Calculated properties

Calculations on PtPd7 (Cmmm) (+1.5% uniaxial strain along [001]) with EAM (force field) yield an elastic strain energy of 0.982 meV atom⁻¹ and a uniaxial stress σ (positive in tension) of 1.422 GPa.

With PET-OMAD-S (machine-learned potential), we obtain for Pb4SnSTe4 (I4/mmm) (-1.6% uniaxial strain along [001]) an elastic strain energy of 3.210 meV atom⁻¹ and a uniaxial stress σ (positive in tension) of -2.109 GPa.

With DFT-r2SCAN, we obtain for Ti3Nb2V2N7 (R3m) (+1.5% biaxial strain in the (0001) plane) (remark: doubtful) an elastic strain energy of 6.045 meV atom⁻¹.

With DFT-PBEsol, we obtain for TiCuB (P-3m1) (+3% biaxial strain in the (0001) plane, other dimensions held) an elastic strain energy of 23.59 meV atom⁻¹ and a direction-averaged in-plane stress σip (positive for tension) of 10.55 GPa.

Calculations on InGa2AlAs4 (Pm) (+0.75% uniaxial strain along [100]) with DFT-PBEsol yield an elastic strain energy of 0.377 meV atom⁻¹ and a uniaxial stress σ (positive in tension) of 0.713 GPa.

With PET-OMat-S (machine-learned potential), we obtain for YbScRh2Te2 (P-4m2) (-0.5% biaxial strain in the (001) plane) an elastic strain energy of 0.617 meV atom⁻¹ and a direction-averaged in-plane stress σip (positive for tension) of -0.929 GPa.

Calculations on MgB4 (magnesium tetraboride) (Pnma) (+1.2% biaxial strain in the (100) plane) with SevenNet-0 (machine-learned potential) yield an elastic strain energy of 2.242 meV atom⁻¹ and a direction-averaged in-plane stress σip (positive for tension) of 3.429 GPa.

Calculations on Pt3Ir2Co5 (P3m1) (+2.25% biaxial strain in the (0001) plane, other dimensions held) with PET-OMat-S (machine-learned potential) yield an elastic strain energy of 22.27 meV atom⁻¹ and a direction-averaged in-plane stress σip (positive for tension) of 11.09 GPa.

With DFT-r2SCAN, we obtain for BaS (barium sulphide) (P63/mmc) (+6.75% shear strain between [0001] and [11-20]) an elastic strain energy of 11.24 meV atom⁻¹ and a tangential stress of 1.620 GPa.

With MACE-MPA-0 (machine-learned potential), we obtain for epsilon-cobalt (P4132) (-2.4% biaxial strain in the (001) plane) an elastic strain energy of 13.42 meV atom⁻¹ and a direction-averaged in-plane stress σip (positive for tension) of -8.330 GPa.

Calculations on B4P3As (P3m1) (+2.4% shear strain between [11-20] and [1-100]) with PET-OMat-S (machine-learned potential) yield an elastic strain energy of 3.215 meV atom⁻¹ and a tangential stress of 3.508 GPa.

Calculations on HfZn3Ga3 (R-3m) (-0.5% biaxial strain in the (0001) plane) with PET-MAD-S 1.6 (machine-learned potential) yield an elastic strain energy of 0.566 meV atom⁻¹ and a direction-averaged in-plane stress σip (positive for tension) of -1.036 GPa.

With PET-OMAD-S (machine-learned potential), we obtain for Ag3CuSe2 (R32) (-1.5% biaxial strain in the (11-20) plane, other dimensions held) an elastic strain energy of 4.918 meV atom⁻¹ and a direction-averaged in-plane stress σip (positive for tension) of -2.730 GPa.

Calculations on beta-mercuric sulfide (-3.6% uniaxial strain along [111]) with DFT (LDA) yield an elastic strain energy of 5.057 meV atom⁻¹ and a uniaxial stress σ (positive in tension) of -1.689 GPa.

Calculations on Ag4Mg5Tl (P4/mmm) (+4.5% biaxial strain in the (001) plane, other dimensions held) with DFT-r2SCAN (remark: doubtful) yield an elastic strain energy of 29.78 meV atom⁻¹.

Calculations on BaZrPd2Sb2 (P-3m1) (+1.5% biaxial strain in the (0001) plane) with MACE-MPA-0 (machine-learned potential) yield an elastic strain energy of 4.734 meV atom⁻¹ and a direction-averaged in-plane stress σip (positive for tension) of 1.962 GPa.

Calculations on Co4NiCu3 (R-3m) (+0.5% biaxial strain in the (10-10) plane) with PET-OMat-S (machine-learned potential) yield an elastic strain energy of 0.514 meV atom⁻¹ and a direction-averaged in-plane stress σip (positive for tension) of 1.463 GPa.

Calculations on SrPdCu4 (P-6m2) (+0.75% biaxial strain in the (0001) plane) with N12 yield an elastic strain energy of 0.699 meV atom⁻¹ and a direction-averaged in-plane stress σip (positive for tension) of 1.065 GPa.

Calculations on KAlSe2 (I4/mcm) (-2.4% biaxial strain in the (001) plane) with MACE-MPA-0 (machine-learned potential) yield an elastic strain energy of 5.576 meV atom⁻¹ and a direction-averaged in-plane stress σip (positive for tension) of -1.454 GPa.

Calculations on BaSrBi4O12 (C2/m) (+0.8% biaxial strain in the (001) plane) with DFT-r2SCAN yield an elastic strain energy of 0.489 meV atom⁻¹ and a direction-averaged in-plane stress σip (positive for tension) of 0.749 GPa.

Calculations on FeSbO4 (iron(III) antimonate) (I41md) (-1.2% biaxial strain in the (001) plane) with DFT-PBEsol yield an elastic strain energy of 2.925 meV atom⁻¹ and a direction-averaged in-plane stress σip (positive for tension) of -3.594 GPa.

Calculations on a sheet of Hf3TiS8 (-3% biaxial strain in its plane) with DFT-PBEsol yield an elastic strain energy of 21.50 meV atom⁻¹ and a mean in-plane stress (σxx + σyy)/2 (negative in compression) of -3.376 N/m.

Calculations on Ba2CuNi3P8 (P-4m2) (-1.2% uniaxial strain along [110]) with PET-MAD-S 1.6 (machine-learned potential) yield an elastic strain energy of 1.016 meV atom⁻¹ and a uniaxial stress σ (positive in tension) of -1.516 GPa.

With DFT-r2SCAN, we obtain for chalcopyrite AgInS2 (I-42d) (+1.5% biaxial strain in the (001) plane) an elastic strain energy of 1.377 meV atom⁻¹ and a direction-averaged in-plane stress σip (positive for tension) of 0.609 GPa.

With EAM (force field), we obtain for CoPt3Al12 (P4/mmm) (-2.25% biaxial strain in the (001) plane) an elastic strain energy of 8.307 meV atom⁻¹ and a direction-averaged in-plane stress σip (positive for tension) of -3.904 GPa.

Calculations on Ag7Ga2 (P-3m1) (+2% uniaxial strain along [0001], other dimensions held) with DFT-r2SCAN (remark: doubtful) yield an elastic strain energy of 2.799 meV atom⁻¹.

Calculations on SrIn2SnO6 (R-3) (+0.5% biaxial strain in the (0001) plane) with DFT-PBEsol yield an elastic strain energy of 0.583 meV atom⁻¹ and a direction-averaged in-plane stress σip (positive for tension) of 1.391 GPa.

Calculations on Sr5N2Se2 (C2/m) (+3% biaxial strain in the (001) plane, other dimensions held) with MACE-MPA-0 (machine-learned potential) yield an elastic strain energy of 15.38 meV atom⁻¹ and a direction-averaged in-plane stress σip (positive for tension) of 2.816 GPa.

With PET-MAD-S 1.6 (machine-learned potential), we obtain for BaOsGeO6 (P312) (+3.6% shear strain between [1-100] and [11-20]) an elastic strain energy of 1.933 meV atom⁻¹ and a tangential stress of 1.096 GPa.

With DFT-PBEsol, we obtain for Pd3Co (P63/mmc) (+1.5% biaxial strain in the (0001) plane, other dimensions held) an elastic strain energy of 8.498 meV atom⁻¹ and a direction-averaged in-plane stress σip (positive for tension) of 6.298 GPa.

Calculations on TiMo3 (R-3m) (+3% biaxial strain in the (11-20) plane) with SevenNet-0 (machine-learned potential) yield an elastic strain energy of 13.90 meV atom⁻¹ and a direction-averaged in-plane stress σip (positive for tension) of 4.761 GPa.

With GAM, we obtain for Zn2Hg2SSe3 (P3m1) (+1.6% biaxial strain in the (0001) plane) an elastic strain energy of 3.036 meV atom⁻¹ and a direction-averaged in-plane stress σip (positive for tension) of 1.196 GPa.